Computed values

[r²SCAN] Ta3AlN (Cmcm): L* = 78, CIELAB red-green coordinate a* = 0.00, b* = 3, CIELAB chroma C* = 3
[r²SCAN] orthorhombic intermetallic YSc₅Mg₆ (No. 71): L* = 80, CIELAB red-green coordinate a* = -3, b* = 3, CIELAB chroma C* = 4